Computed values

According to DFT-r2SCAN, monoclinic calcium selenite (#14) has an effective mass of electrons of 1.34 m0.

According to DFT-PBEsol, monoclinic Sc₂V₂O₇ (#12) (↑↓↑↓ spin stacking of (110) planes) has an electronic density of states near the Fermi level (within about 0.4 eV) of 0.526 states/eV per atom, a maximum local spin moment of 0.001 μB and a ΔE with respect to the FM-initialized state of 212.2 meV per V atom.

At the DFT-HSE06 level, tetragonal FeCo₂Ni (#119) (+1.6% equibiaxial strain in (001), other strain components zero) shows a calculated bandgap energy of 0.00 eV.

At the WC level, hexagonal WRh₃ (#194) (remark: doubtful: it includes the strain energy of another functional's geometry) shows an E_form of -0.30 eV/atom.

According to MACE-MPA-0 (machine-learned potential), monoclinic ZrGeSi₂O₈ (#6) has an incompressibility of 231 GPa.

At the DFT (LDA) level, Al8N2P4SbAs (Amm2) shows a calculated bandgap energy of 0.00 eV.

At the DFT-PBEsol level, monoclinic Ca₅B₃O₉F (#8) shows an effective mass of electrons of 0.57 m0.

According to vdW-DF-C09, hexagonal LaFCl₂ (#194) (under biaxial strain of +1.6% in the (0001) plane) (remark: doubtful: it relaxed to a cell whose proportions differ from the given one's by over 8%) has a calculated bandgap energy of 3.82 eV.

According to SevenNet-0 (machine-learned potential), tetragonal La₂Hf₂O₅Se₂ (#139) (+1.5% equibiaxial strain in (001), other strain components zero) has an elastic strain energy of 5.615 meV per atom and a mean in-plane stress σ_∥ (positive = tensile) of 3.101 GPa.

According to DFT-PBEsol, triclinic Ag₅In₂ (#2) has a cell volume per atom of 18.0 Å^3/atom.

At the DFT (LDA) level, cubic Sr₂HgSn (#221) (remark: doubtful: it includes the strain energy of another functional's geometry) shows an E_form of -0.65 eV/atom.

According to AM05, tetragonal ordered Al₀.₅Ga₀.₅Te (#129) (remark: doubtful: the k-mesh, or the interpolation on it, may be too coarse) has an electronic density of states near the Fermi level (within about 0.2 eV) of 0.422 states/eV per atom.